Simulation summary

Y₃Si₅ in contact with GaSb(110)
functional: r2SCAN with HSE06 band edges
remark: this method failed a lab check: a barrier's change between two contacts on one III–V crystal; this method failed a lab check: a barrier's change between two nitrides or other such compounds on Si or Ge
electron injection barrier: 0.341 eV
hole injection barrier: 0.196 eV

HfSi in contact with CdTe(001)
functional: r2SCAN with HSE06 band edges
remark: this method failed a lab check: a barrier's change between two contacts on one III–V crystal; this method failed a lab check: a barrier's change between two nitrides or other such compounds on Si or Ge
electron injection barrier: 0.674 eV
hole injection barrier: 0.569 eV

Cd(101̄0) [P6₃/mmc] contact to Al₂O₃(100) [C2/m]
functional: r2SCAN+rVV10 with HSE06 band edges
remark: this method failed a lab check: a barrier's change between two metals on one substrate
electron injection barrier: 2.02 eV
hole injection barrier: 4.62 eV

Fddd TiSi2(010) on F-43m CuI(110)
functional: r2SCAN+rVV10 with HSE06 band edges
remark: this method failed a lab check: a barrier's change between two metals on one substrate
electron injection barrier: 1.55 eV
hole injection barrier: 1.01 eV

a-B₀.₅Hf₀.₅O₁.₂₇N₀.₃₂ on top of GaN
functional: r2SCAN with hybrid band edges
remark: a learned potential made the glass; this method failed a lab check: barrier for electrons
conduction band step from the semiconductor to the insulator: 2.22 eV

TiSi in contact with BAs(110)
functional: r2SCAN with HSE06 band edges
remark: this method failed a lab check: a barrier's change between two contacts on one III–V crystal; this method failed a lab check: a barrier's change between two nitrides or other such compounds on Si or Ge
electron injection barrier: 1.21 eV
hole injection barrier: 0.551 eV

Im-3m W(111) on I4/mmm Ba4Sb2O(001)
functional: r2SCAN+rVV10 with HSE06 band edges
remark: this method failed a lab check: a barrier's change between two metals on one substrate
electron injection barrier: -0.0218 eV
hole injection barrier: 0.978 eV

Pt(111) [Fm3̄m] contact to Mg₂PN₃(100) [Cmc2₁]
functional: r2SCAN+rVV10 with HSE06 band edges
remark: this method failed a lab check: a barrier's change between two metals on one substrate
electron injection barrier: 3.38 eV
hole injection barrier: 1.77 eV

TiSi in contact with ZnTe(001)
functional: r2SCAN with HSE06 band edges
remark: this method failed a lab check: a barrier's change between two contacts on one III–V crystal; this method failed a lab check: a barrier's change between two nitrides or other such compounds on Si or Ge
electron injection barrier: 1.12 eV
hole injection barrier: 0.838 eV

ScPt(110) [Pm3̄m] contact to YPtSb(110) [F4̄3m]
functional: r2SCAN+rVV10 with HSE06 band edges
remark: this method failed a lab check: a barrier's change between two metals on one substrate
electron injection barrier: 0.748 eV
hole injection barrier: -0.105 eV

P63/mmc PdTe(0001) on P4/nmm Ba2OTe(001)
functional: r2SCAN+rVV10 with HSE06 band edges
remark: this method failed a lab check: a barrier's change between two metals on one substrate
electron injection barrier: 0.983 eV
hole injection barrier: 1.43 eV

ZrSi₂(010) [Cmcm] contact to SiO₂(101) [P4₃2₁2], fit 2
functional: r2SCAN+rVV10 with HSE06 band edges
remark: this method failed a lab check: a barrier's change between two metals on one substrate
electron injection barrier: 2.79 eV
hole injection barrier: 4.80 eV